Simulation summary

With HSE06 with spin–orbit coupling, we obtain for K2P3 (space group Fmmm) a Sa (undoped, 600 K) of 396 uV/K, a Sa (undoped, 900 K) of 298 uV/K, a b-axis Seebeck coefficient αb (undoped, T = 600 K) of 724 uV/K, a b-axis Seebeck coefficient αb (undoped, T = 900 K) of 571 uV/K, an undoped c-axis Seebeck coefficient at 600 K of -915 uV/K and an undoped c-axis Seebeck coefficient at 900 K of -620 uV/K.